{"compound": "trigonal ordered WS₀.₅Se₁.₅", "space_group": "P3m1, trigonal", "method": "LDA", "remark": "doubtful: it includes the strain energy of another functional's geometry", "ΔHf [eV/atom]": -0.7}
{"compound": "tetragonal lanthanum silver chromium oxide (LaAgCrO₄)", "space_group": "P4/nmm, tetragonal", "method": "PBE+U", "ΔHf [eV/atom]": -2.2}